{"formula": "Zr3TiO8", "sg": "P-43m", "case": "(001) in-plane biaxial strain of +1.2%", "xc": "MACE-MPA-0 (machine-learned potential)", "volume [Å³ per atom]": 11.5}
{"formula": "InPS", "sg": "C2/m", "xc": "rev-vdW-DF2", "energy of formation [eV per atom]": -0.28}
{"formula": "MnCu5", "sg": "Cmmm", "xc": "PBEsol", "density [g/cm³]": 8.797, "mean distance to the nearest neighbour [Å]": 2.537, "lattice constant a [Å]": 3.623, "lattice constant b [Å]": 10.79, "lattice constant c [Å]": 3.598, "mean distance from the Cu site to its 12 nearest neighbours [Å]": 2.549}
{"formula": "Zr3NbGa2C2", "sg": "P-6m2", "xc": "MACE-MPA-0 (machine-learned potential)", "transverse speed of sound in a polycrystal [km/s]": 3.329, "elastic Debye temperature [K]": 433.0}
{"formula": "HgZn3SSe3", "sg": "Cm", "xc": "r2SCAN", "energy of formation [eV per atom]": -0.70}
{"formula": "CClN", "sg": "I4mm", "case": "at 4 GPa", "xc": "rVV10", "calculated smallest direct gap [eV]": 4.173}
{"formula": "RuNi3Co2", "sg": "P3m1", "xc": "GAM", "net moment [μB per atom]": 0.95}
{"formula": "Ti2PtAl3", "sg": "P63/mmc", "xc": "PBEsol+SOC", "remark": "doubtful", "net moment [μB per atom]": 0.04}